Q: What does LAK on r2SCAN geometries give for an In atom (bonded to 6 O; 2.90 Å from the defect) at interstitial H (charge +1; as a hydroxyl; nearest metals In at 2.7 Å, Zn at 2.7 Å, In at 2.8 Å, In at 2.9 Å and In at 3.2 Å) in amorphous In-Zn oxide (In:Zn = 5:1) (remark: such values missed their lab check, which had only other elements; a learned potential made the glass; includes a lasting rearrangement of the glass)?
A: The ¹¹⁵In NMR quadrupolar coupling parameter C_Q is -247 MHz.